Calculated properties

Formula, Space group, System, Theory, Result
BaPd₂P₂ (barium palladium phosphide), P4/mmm, -, r²SCAN, shortest P–P distance 2.37 Å; minimum palladium–phosphorus bond distance d_min 2.44 Å; minimum barium–phosphorus bond distance d_min 3.46 Å
Hf₇TiO₁₆ (hafnium titanium oxide), P1̄, at 600 K, r²SCAN, frequency at which the normalised accumulated lattice thermal conductivity reaches 50% 59 cm-1; frequency at which the normalised accumulated lattice thermal conductivity reaches 90% 231 cm-1